Simulation summary

- InHf$_{3}$N$_{2}$ (P6$_{3}$/mmc), iron atom occupying an indium lattice site, 1 in 6: DFT-PBEsol average DOS within approximately ±0.4 eV of the Fermi level 0.449 states/eV per atom, near-E$_{F}$ spin polarization 8.30 %, cell spin magnetic moment 2.221 μB, largest atomic spin magnetic moment 2.525 μB
- SnSi$_{3}$CGe$_{3}$ (R3m), gallium atom occupying a tin lattice site, 1 in 4: DFT-r2SCAN ΔE$_{sub}$ 0.01 eV
- BaHOBr (Pnma), (010) face, 8.6 Å film: HSEsol+SOC calculated minimum direct band gap 5.289 eV
- YPdSn (P31m), neutral Sn-on-Pd antisite (next to 3 Sn and 6 Y), 27-atom cell: DFT-PBEsol average DOS within approximately ±0.4 eV of the Fermi level 0.416 states/eV per atom
- Mo$_{3}$TaS$_{4}$Se$_{4}$ (P1): HSE06+D3(BJ) average DOS within approximately ±0.4 eV of the Fermi level 0.210 states/eV per atom
- PbO$_{2}$ (Pnma), (001) face, 8.5 Å film: BEEF-vdW (remark: doubtful: the cells may differ in a second way, such as a distortion that only some of them made, so their differences needn't come from the stated change) EA 7.80 eV
- Ga$_{3}$SeS$_{2}$ (Cm), sheet, 2 layers: HISS calculated E$_{g}$ 3.12 eV
- ilmenite-type SnZnO$_{3}$ (R-3), phosphorus atom occupying a zinc lattice site, 25% P: PBEsol+D3 cell spin magnetic moment 0.969 μB, largest atomic spin magnetic moment 0.338 μB
- Pd6Ge2S (P-62m), (10-10) surface, 12.0 Å film: DFT-r2SCAN work function 4.71 eV
- Fe5Co3PdNi (P4mm), (110) surface, 3.8 Å film: DFT-HSE06 calculated E$_{g}$ 0.00 eV
- BiPt$_{6}$Mg (P4/mmm), neutral vacancy on the bismuth sublattice, 32-atom cell, from the pure elements: r2SCAN+SOC (remark: doubtful: it includes the strain energy of another functional's geometry) formation energy 1.14 eV
- SnPb$_{4}$SSe$_{4}$ (C2/m), (100) face, 12.3 Å film: DFT-HSE06 EA 3.68 eV
- Pb$_{7}$SnIr$_{2}$ (Cm): DFT (LDA) average DOS within approximately ±0.4 eV of the Fermi level 0.494 states/eV per atom
- Zn$_{4}$Zr$_{5}$Mg (P4/mmm): DFT-PBEsol average DOS within approximately ±0.2 eV of the Fermi level 0.429 states/eV per atom, G$_{VRH}$ 42.28 GPa, Hill-averaged Young's modulus 111.7 GPa, C11 138.1 GPa, C12 89.23 GPa, C13 91.82 GPa
- GaIn$_{3}$AsSb$_{3}$ (R3m): DFT-PBEsol C44 20.86 GPa, Poisson's ratio from the Hill-averaged bulk and shear moduli 0.291, Vickers hardness predicted by an empirical model 3.446 GPa, aggregate compressional wave velocity V$_{P}$ 3.707 km s⁻¹, aggregate shear-wave velocity V$_{S}$ 2.013 km s⁻¹, Debye temperature from elastic wave velocities 211.7 K
- Cu$_{2}$Mg$_{2}$Ca$_{3}$As$_{4}$ (P-3m1), scandium atom occupying a calcium lattice site (9-fold site), 1 in 9: DFT (LDA) (remark: doubtful: it includes the strain energy of another functional's geometry) ΔE$_{sub}$ 1.00 eV